With hybrid DFT (HSE06), we obtain for a gallium substitutional on germanium next to an aluminum substitutional on germanium in rutile GeO2 (space group P42/mnm, tetragonal) (charge 0, spin 1, about Cs symmetry, nucleus: Ge with 6 O at 1.83 to 1.95 Å, 1.95 Å from the atom with the most spin) a quadrupole coupling eQVzz/h of ⁷³Ge of 21.2 MHz, a field-gradient asymmetry η of 0.29, a net spin on the atom (in its Voronoi cell) of -0.008 electrons, a net s spin on the atom (in its PAW sphere) of -0.003 electrons, a net p spin on the atom (in its PAW sphere) of -0.008 electrons and a net d spin on the atom (in its PAW sphere) of -0.002 electrons.